Simulation summary

CaPbF₄ (space group P4/mmm, tetragonal) by LDA -> min. optical phonon freq. at Γ (imag. as negative) 108.0 1/cm
TiSiC₂ (space group P6₃mc, hexagonal) by LDA -> min. optical phonon freq. at Γ (imag. as negative) 73.37 1/cm
Mg₄Zn₃O₇ (space group C2/m, monoclinic), C2/m-type order, 52% pairs of dissimilar atoms by MACE-MPA-0 (machine-learned potential) -> min. optical phonon freq. at Γ (imag. as negative) 122.1 1/cm
RuCoPtNi (space group Pmm2) by PET-OMat-S (machine-learned potential) -> min. optical phonon freq. at Γ (imag. as negative) 93.52 1/cm
AlB2-type TiB2 (space group P6/mmm) by vdW-DF-cx -> min. optical phonon freq. at Γ (imag. as negative) 519.3 1/cm
ordered MoSe₁.₅Te₀.₅ (space group P3m1, trigonal), +1.6% equibiaxial strain in (0001) by PBE+D3(BJ) -> min. optical phonon freq. at Γ (imag. as negative) 30.43 1/cm
tetragonal barium titanium oxide (space group P4mm, tetragonal), -3% equibiaxial strain in (100) by LDA (remark: doubtful) -> min. optical phonon freq. at Γ (imag. as negative) -227.3 1/cm
NaLuTi2O6 (space group Amm2) by MACE-MPA-0 (machine-learned potential) -> min. optical phonon freq. at Γ (imag. as negative) 28.87 1/cm
ScBiTi₂O₆ (space group R3, rhombohedral) by SevenNet-l3i5 (machine-learned potential) -> min. optical phonon freq. at Γ (imag. as negative) 72.40 1/cm
TiPt₃Al₈ (space group C222, orthorhombic) by PET-OMat-S (machine-learned potential) -> min. optical phonon freq. at Γ (imag. as negative) -47.04 1/cm
KLaSn₂O₆ (space group Pmm2, orthorhombic) by r²SCAN -> min. optical phonon freq. at Γ (imag. as negative) 59.21 1/cm
SrNi2Ag3 (space group P6/mmm) by GGA-PBEsol -> min. optical phonon freq. at Γ (imag. as negative) 68.69 1/cm